First-principles data

Calculations on Ti interstitial in a-HfSiO4 (in charge state +3, EF = (E_VBM + E_CBM)/2, averaged over the most favourable site per cell) with HSE06 on r2SCAN geometries (remark: not checked against measurements; a learned potential made the glass) yield an E_sol (ref. free Ti atom) of -6.89 eV.